Calculated properties

L21 ScNi2Ga by RPBE + Boltzmann transport with electron-phonon scattering (remark: the same calculation in r2SCAN missed its lab check) => electron-phonon resistivity ρe-ph at T = 295 K 21.1 μΩ-cm, phonon-limited electron mean free path at 295 K, calculated as ρλ divided by the phonon-limited resistivity 4.24 nm